Computed values

## FeRuPt in I4mm
PET-OMat-S (machine-learned potential) results
remark: not the ground state
VRH shear modulus G: 146.6 GPa
E_Hill: 357.7 GPa
elastic tensor component C11: 416.9 GPa
elastic tensor component C12: 34.72 GPa
elastic tensor component C13: 164.3 GPa
elastic tensor component C33: 372.7 GPa

## hexagonal NiPtCo2Fe2 in P6mm, 1 + 1 superlattice
PET-OMat-S (machine-learned potential) results
Debye temperature from elastic constants: 361.4 K

## tetragonal GaAgS2 in P-4m2
PBEsol results
formation energy: -0.50 eV/atom
lab value: GaAgS2 (I-42d): formation enthalpy = -302.8 kJ/mol, or -0.7846 eV/atom (298 K, EMF)

## tetragonal CrMn in P4/mmm, 3 + 3 superlattice
r²SCAN results
remark: doubtful
volume: 13.9 Å³ per atom

## orthorhombic AlScTe3 in Pmm2, 2 + 2 superlattice
WC results
me*: 2.20 m₀

## B1 PbSe
PBEsol results
polycrystalline longitudinal sound velocity: 3.355 km s⁻¹
transverse elastic wave velocity in the polycrystal: 1.903 km s⁻¹
Debye temperature from elastic constants: 206.5 K
lab value: longitudinal speed of sound = 3200 m/s (300 K, ultrasonic pulse-echo), transverse speed of sound = 1760 m/s (NaCl type), Debye temperature = 138 K (200 K, calorimetric)

## tetragonal CoFeZr4 in I422
MN12-L results
DOS near EF (about ±0.4 eV): 0.915 states/eV per atom

## A15 W3Si
HSE06 results
formation energy: -0.04 eV/atom